Computed values

We ran r2SCAN+rVV10 on C10H9NO [P21] and found that its formation enthalpy is -0.1 eV/atom.
We ran r²SCAN on calcium zinc gallium germanide (Ca2Zn3GaGe4) [P-4m2] (remark: elastically unstable) and found that its elastic tensor component C11 is 77.6 GPa, its elastic tensor component C12 is 80.6 GPa, its elastic tensor component C13 is 34.6 GPa, its elastic tensor component C33 is 141 GPa, its elastic tensor component C44 is 36.7 GPa and its elastic tensor component C66 is 19.7 GPa.